DFT results

compound, system, theory, remark, result
low-cristobalite SiO2(101) carrying 4.9 surface-bound NH2 species per nm², "reaction N-H* + RuCp2 → N-Ru(C5H5)* + CpH (RuCp2 = bis(cyclopentadienyl)ruthenium), 1.63 nm² surface unit cell", rev-vdW-DF2//r²SCAN+rVV10, "not checked against measurements; the slab has a lower form; the surface is metastable, as it has a lower form", ΔEr for forming the adsorbed products from the non-interacting reactants 1.05 eV; reaction energy between isolated reactants and isolated products 2.22 eV; desorption energy of the gaseous by-product 1.17 eV
"TiN(111), with a full layer of O in the places of the next N, and H on one O in three, carrying the product of O-H* + Mo(NMe2)4 → O-Mo(NMe2)3* + HNMe2", "reaction Mo(NMe2)3* + H2 → MoH(NMe2)2* + HNMe2, at a gas pressure of 10 Pa, in a 0.93 nm² simulation cell", transition-state theory on optB88-vdW//r²SCAN+rVV10, not checked against measurements; the precursor's own reaction is doubtful, "lg(r_net / s⁻¹) per site, competing pathways excluded, T = 150 °C -16.7; lg(r_net / s⁻¹) per site, competing pathways excluded, T = 250 °C -12.9; lg(r_net / s⁻¹) per site, competing pathways excluded, T = 350 °C -10.4; lg(r_net / s⁻¹) per site, competing pathways excluded, T = 450 °C -8.5"
W(110) (clean surface), "reaction MoO2Br2 → MoO2Br* + Br* at a full inhibitor layer of (dimethylamino)trimethylsilane (bound by SiMe3(NMe2) → SiC5H14N* + ½ H2; 2.0 per nm²), less one molecule per cell,, at a gas pressure of 10 Pa, in a 1.48 nm² simulation cell", transition-state theory on optB88-vdW//r²SCAN+rVV10, not checked against measurements; with estimated vibrations, log10 of the rate constant from the adsorbed state in s⁻¹ at 400 °C 13.1
amorphous HfO2 surface bearing 6.7 OH groups per nm², "reaction O-H* + HfCp(OMe)3 → O-Hf(OMe)3* + CpH (HfCp(OMe)3 = (cyclopentadienyl)trimethoxohafnium) at a full inhibitor layer of aniline (bound by aniline + OH* → C6H6N* + H2O; 4.2 per nm²), less one molecule per cell,, 1.19 nm² surface unit cell", r²SCAN+rVV10, not checked against measurements; a higher saddle may lie on the way; one patch of a glass that a learned potential made; the top may be a constrained point on the way into the layer, "transition-state level, with the zero of energy at the separated reactants -0.32 eV; activation barrier relative to the adsorbed state 0.67 eV; ΔETS, inhibited minus uninhibited surface, each at its best site 1.34 eV"